DFT results

Crystal & Symmetry & Method & Heat of formation [eV atom⁻¹] \\
\hline
cobalt oxide (Co2O3) & R-3 & r²SCAN+U & -1.11 \\
Fe2NbS3 & P21/m & r²SCAN+rVV10 & -0.70 \\
Hf4RhGa3 intermetallic & Pmm2 & r2SCAN meta-GGA & -0.64 \\
cesium bismuth cobalt chloride (CsBiCo2Cl8) & R-3 & r²SCAN+U+rVV10 & -1.28 \\
C20H20CoN2O8 & P-1 & r²SCAN+rVV10 & -0.36 \\
KCeSiSe4 & P21 & r²SCAN+rVV10 & -1.44 \\
hafnium iridium germanide (Hf2IrGe2) & C2/m & r2SCAN meta-GGA & -0.77 \\
CaAlIrO6 & P-31c & r2SCAN meta-GGA & -1.95 \\